gaseous MoCl3(NH2), name: amidotrichloromolybdenum | binary-encounter-Bethe (BEB) theory on G0W0 levels//ωB97X-D3(BJ) (remark: not checked against measurements) | total electron-impact ionization cross section at 70 eV: 18.3 Å² | total electron-impact ionization cross section at 100 eV: 17.6 Å² | total electron-impact ionization cross section at 200 eV: 13.8 Å² | total electron-impact ionization cross section at 500 eV: 7.99 Å² | total electron-impact ionization cross section at 1000 eV: 4.81 Å²
Si–P rupture in Si(OH)3–PH2 by OH⁻ in aqueous medium (cluster model, Si:P), microsolvated by 3 extra waters, 1 mol/L etchant, associative route | B3LYP-D4/C-PCM (remark: this method missed its lab check) | ΔG at 25 °C from the lower to the upper of the two points defining the ωB97M-V barrier: 67.2 kJ/mol
interstitial O at the Σ3 (111)[1-10] symmetric tilt grain boundary in CsCl-type NiAl, one solute atom per 0.57 nm² | RPBE (remark: not checked against measurements; the fracture surfaces are metastable) | change in ideal work of separation per segregant atom, Rice-Wang thermodynamic model, segregant at its most favourable site on either fracture surface (negative if embrittling): -1.53 eV
third intermediate in the aqueous cleavage of the Si-O bond of Si(CH2CH2CF3)(OH)2-OSiH3 (a cluster model of a low-k film or a silane's monolayer) by HF with H3O⁺, 3 further explicit waters, etchant at 1 mol/L, its parts already together, associative path; at this point: adduct | B3LYP-D4/C-PCM | distance between the central Si and the leaving O: 2.084 Å | new Si–F bond length: 1.687 Å | ∠(new ligand–central atom–leaving group): 175 degrees